We ran HSE06+D3 on Bi2Se2Te [R3m] (under biaxial strain of +3% in the (0001) plane) and found that its a-axis lattice constant is 4.336 Å, its lattice constant c is 29.03 Å, its crystal density is 7.415 g/cc, its avg. NN distance rNN is 2.987 Å, its shortest Se nearest-neighbour distance is 2.891 Å and its maximum first-shell Se–neighbour separation r_max is 3.121 Å. Measurements on unstrained Bi2Se2Te (tetradymite structure, R-3m) find a density of 7.94 g/cm³ (from X-ray cell).